First-principles data

Compound  Symmetry  System  Functional  Remark  Result  measured
InPS4  I-4  +2% biaxial strain in the (001) plane  DFT-PBE  -  lattice constant a 5.966 Å; lattice constant c 8.958 Å; density 2.855 g/cm³; mean distance to the nearest neighbour 2.139 Å; shortest distance from S to its first shell of neighbours 2.061 Å; longest distance from S to its first shell of neighbours 2.061 Å  unstrained InPS4 (tetragonal, I-4): a = 5.6 Å, density 3.16 g/cm³
BeZn2  Amm2  +1% biaxial strain in the (100) plane  r2SCAN+rVV10  -  density of states within about 0.2 eV of the Fermi level 0.191 states/eV per atom  -
MgZnO2  Cm  biaxially strained by -0.75% in the (001) plane  DFT-PBEsol  -  longest distance from O to its first shell of neighbours 1.991 Å; strain normal to the (001) plane 0.818 %  -
Sr2PbTi3O9  P4/mmm  biaxially strained by +0.5% in the (001) plane  DFT-PBE  -  volume 12.4 Å³/atom  -
Ti2SiCN2  P3m1  -  DFT-PBE  -  density of states within about 0.2 eV of the Fermi level 0.209 states/eV per atom  -
In4Al2As3Sb3  C2  -  MACE-MPA-0 (machine-learned potential)  -  elastic Debye temperature 219.6 K  -
ScGaN2  R3m  -  RPBE  -  computed band gap 2.10 eV  -
LaSbTi2O6  R3  -  DFT-PBEsol  doubtful  net magnetic moment 0.00 μB/atom  -
K2TaNbO6  P4/mmm  +1.2% shear, axes [100] and [001]  DFT-PBEsol  -  lowest optical phonon at the zone centre (negative if imaginary) -172.2 cm⁻¹; mean electronic relative permittivity 6.021; long-wavelength refractive index (mean over directions) 2.454  KTa0.5Nb0.5O3 (alloy): refractive index 2.275 (film, at 488 nm)
CdHgZn3S5  R3m  -0.8% biaxial strain in the (0001) plane  PET-OMat-S (machine-learned potential)  -  energy relative to the unstrained cell 0.946 meV/atom; mean in-plane stress, positive in tension -0.862 GPa  -
PbSiP2  P3m1  -  PBE+D3(BJ)  -  formation energy 0.08 eV/atom  -
NaLiP2F12  R-3m  -  SevenNet-0 (machine-learned potential)  -  volume 13.8 Å³/atom  -